Calculated properties

## trigonal PdAuSn2 intermetallic (P-3m1)
r²SCAN results
D_calc: 10.52 g/cc
decomposition energy ΔE_d (compound minus competing phases): -9 meV/atom
atomization energy per atom: 3.81 eV/atom
DOS(E_F): 0.32 per eV per atom